First-principles data

* Ba₂CaMnP₃ (space group #64): DFT-PBE formation energy -0.91 eV/atom
* ordered TiSi₀.₅Ge₁.₅ (space group #5), +1% [001] uniaxial strain: DFT-PBE volume 15.7 Å³/atom
* SnO2 (space group Pccn): DFT-PBEsol hole mass (harmonic mean over directions) 0.960 m_e
* ordered GaP₀.₄As₀.₄Sb₀.₂ (space group #8), -1.5% isotropic strain within the (001) plane: HSE06@PBE computed band gap 1.31 eV
* Li₈PtO₆ (space group #148), under 10 GPa: HSE06@PBE computed smallest direct gap 4.219 eV
* MoSeTe (space group R3m), +2.25% shear strain between [1-100] and [11-20]: PET-OMat-S+D3(BJ) (machine-learned potential) lowest optical phonon at the zone centre (negative if imaginary) 137.4 cm⁻¹
* NbRu2Al (space group P4/mmm): DFT (LDA) lowest optical phonon at the zone centre (negative if imaginary) 159.4 cm⁻¹
* L12 AuCu₃: DFT-PBEsol density 12.55 g/cm³, mean distance to the nearest neighbour 2.627 Å, lattice constant a 3.715 Å, mean distance from the Cu site to its 12 nearest neighbours 2.627 Å; vs lab value: a = 3.74 Å (ordered cubic)
* Zn₃S₂Se (space group #156), -2.4% isotropic strain within the (112̄0) plane: PBE+D3(BJ) mean electron effective mass 0.15 m_e
* germanium diselenide (space group #122): MACE-MPA-0 (machine-learned potential) (remark: without LO-TO splitting) highest zone-center phonon frequency 251 cm-1
* ordered W₀.₅Mo₀.₅N (space group #9): DFT-r2SCAN lattice constant a 5.739 Å, lattice constant b 10.04 Å, lattice constant c 5.659 Å, density 12.54 g/cm³, mean distance to the nearest neighbour 2.156 Å, β of the conventional cell 90.00 °
* Co₃Ni₃Cd₂N₂ (space group #115): PET-OMat-S (machine-learned potential) lowest optical phonon at the zone centre (negative if imaginary) 97.24 cm⁻¹
* SnZnSeTe (space group #156): DFT-PBE formation energy -0.33 eV/atom
* ordered Ga₀.₅Al₀.₅BP₂ (space group #25): DFT (LDA) mean electron effective mass 0.36 m_e
* CuCo₃ (space group #187): DFT-PBE density of states within about 0.2 eV of the Fermi level 1.032 states/eV per atom, mean Fermi velocity 2.746 10⁵ m/s, spin polarisation near the Fermi level -67.75 %, largest spin moment on one atom 1.610 μB
* ordered Cd₀.₇₅Hg₀.₂₅S₀.₇₅Se₀.₂₅ (space group #6): DFT-PBEsol bulk modulus 58 GPa
* BaPb₃Al₂Ta₂O₁₂ (space group #107): PW91 (remark: doubtful) mean electron effective mass 0.42 m_e
* cadmium(II) chloride, 2D form: DFT-PBE electron affinity 4.23 eV
* InAl3AsBi3 (space group Cm): DFT-PBEsol volume 30.7 Å³/atom
* KLaZr₂O₆ (space group #225): AM05 mean electron effective mass 2.43 m_e
* Rh₂Cu (space group #140), (100) in-plane biaxial strain of +1.5%, no out-of-plane cell relaxation: WC net magnetic moment 0.57 μB/atom
* FeMn₃Zn₄ (space group #123), +3% isotropic strain within the (001) plane: DFT-PBE net magnetic moment 1.34 μB/atom
* K₂MnCoF₆ (space group #123), +2.4% [100] uniaxial strain: DFT-HSE06 (remark: not the ground state) net magnetic moment 0.80 μB/atom
* baddeleyite-type hafnia: GW (G₀W₀@PBE) computed band gap 5.62 eV; vs lab value: band gap 5.7 eV (monoclinic)
* ordered MgS₀.₅Se₀.₃₇₅Te₀.₁₂₅ (space group #156), (0001) in-plane biaxial strain of +2.25%, no out-of-plane cell relaxation: DFT (LDA) hole mass (harmonic mean over directions) 0.456 m_e
* Sr₃HfTi₂O₉ (space group #123): r²SCAN+rVV10 mean electron effective mass 0.67 m_e
* In₂GeSiO₇ (space group #8), (010) in-plane biaxial strain of +2%, no out-of-plane cell relaxation: HSE06@PBE computed band gap 3.93 eV
* Sb₂CO₅ (space group #44): PBE+D3(BJ) formation energy -1.20 eV/atom
* zirconium monochloride (space group #186): DFT-PBEsol density of states at the Fermi level 1.285 states/eV per atom, mean Fermi velocity 2.642 10⁵ m/s
* SnReS₄ (space group #187), under 1 GPa: rVV10 lattice constant a 3.467 Å, lattice constant c 11.76 Å, density 5.879 g/cm³, mean distance to the nearest neighbour 2.528 Å, mean distance from the Sn site to its 6 nearest neighbours 2.600 Å
* Ti₂MnFe (space group #123): DFT-PBE density of states within about 0.2 eV of the Fermi level 0.591 states/eV per atom, mean Fermi velocity 4.077 10⁵ m/s, spin polarisation near the Fermi level -41.80 %, largest spin moment on one atom 0.670 μB
* ordered Sn₀.₅Ge₀.₅TiO₄ (space group #143): GW (G₀W₀@PBE) computed band gap 5.99 eV